Calculated properties

Crystal  System  Method  Remark  Base-10 logarithm of the per-site rate (s⁻¹, per free site) of barrier crossing from the gas at 1 Torr and 400 °C  Base-10 logarithm of the per-site rate (s⁻¹, per free site) of barrier crossing from the gas at 1 Torr and 600 °C  Base-10 logarithm of the per-site rate (s⁻¹, per free site) of barrier crossing from the gas at 1 Torr and 800 °C  Base-10 logarithm of the per-site rate (s⁻¹, per free site) of barrier crossing from the gas at 1 Torr and 1000 °C  Common logarithm of the rate constant in s⁻¹ for the adsorbed reactant to cross the barrier at 400 °C  Common logarithm of the rate constant in s⁻¹ for the adsorbed reactant to cross the barrier at 600 °C
bare Si(111)-(2×2) surface with adatoms  reaction SiH3CH3(g) → SiH2CH3* + H* (dissociative adsorption; SiH2CH3 goes to the Si rest atom and H to the Si adatom) at an adatom and the nearest rest atom (bare Si and bare Si), 1.54 nm² cell  transition-state theory on rev-vdW-DF2//r²SCAN+rVV10  r2SCAN+rVV10 missed its lab check on barriers  -1.1  -0.3  0.3  0.7  6.3  7.5